Simulation summary

When EtOH adsorbed on AlN(0001), with NH2 on three in four of the top Al atoms and NH3 on the rest (coverage 1.00 per nm², intact) is calculated with rev-vdW-DF2//r2SCAN+rVV10 (remark: not checked against measurements; the slab has an unscreened polarization field), the adsorption energy (negative if bound) is -0.42 eV.